We ran HSE06-D3(BJ)//r2SCAN+rVV10 on the reaction Ge-H* + InMe3 → Ge-InMe2* + CH4 (ligand exchange on a hydrogen-ended surface) on Ge(111) terminated by one H atom per outermost Ge atom (slab model with a 1.25 nm² lateral cell) (remark: not checked against measurements) and found that its activation energy from the adsorbed state is 0.96 eV, its ΔETS with reactants at infinite separation as reference is 0.38 eV, its Ea,rev (from adsorbed products) is 2.16 eV and its ΔE‡_overall, largest rise from any state to a subsequent one, desorption step included is 0.96 eV.

When the reaction Ta-O-H* + LaCp3 → Ta-O-La(C5H5)2* + CpH (next cycle's ligand exchange; following O-H* + TaCl5 → O-TaCl4* + HCl and then O-TaCl4* + H2O → O-TaCl3(OH)* + HCl and then O-TaCl3(OH)* + H2O → O-TaCl2(OH)2* + HCl and then O-TaCl2(OH)2* + H2O → O-TaCl(OH)3* + HCl and then O-TaCl(OH)3* + H2O → O-Ta(OH)4* + HCl; the grafted Ta is bonded to one O and one OH of the surface) on (101) surface of α-cristobalite SiO2 with 4.9 Q³ silanols per nm² (simulation box cross-sectional area: 1.63 nm2) is calculated with r2SCAN+rVV10 (remark: this method missed its lab check on barriers), the activation energy from the adsorbed state is 0.33 eV, the saddle-point energy relative to the reactant asymptote is -1.30 eV, the activation barrier for the reverse reaction, starting from the adsorbed products is 0.36 eV and the effective activation barrier E_eff (maximum height of any state above any preceding state, desorption included) is 0.79 eV.